DFT results

amorphous HfOF2, reaction Hf* + 4 F* + 3 Zn(C2H5)2(g) → Hf vacancy + HfF(C2H5)3(g) + 3 ZnF(C2H5)(g) at a top Hf atom (originally bonded to 6 F), 1.39 nm² cell by ωB97M-V//r²SCAN+rVV10 (remark: r2SCAN+rVV10 missed its lab check on which materials etch; one site of one small amorphous model) => total reaction energy per atom removed 6.59 eV